DFT (LDA) predicts that CdCo3O4 in P-4m2 (remark: not the ground state; doubtful: it includes the strain energy of another functional's geometry) has a formation energy of -0.9 eV per atom. r²SCAN+rVV10 predicts that W2MoZrS8 in P-6m2 (remark: doubtful: it includes the strain energy of another functional's geometry) has a formation energy of -1.1 eV per atom.